Simulation summary

Compound	Space group	Method	Remark	Average volume per atom [Å3/atom]
In$_2$Sn	C2/m	HSEsol	doubtful: it relaxed to a cell whose proportions differ from the given one's by over 8%	25.7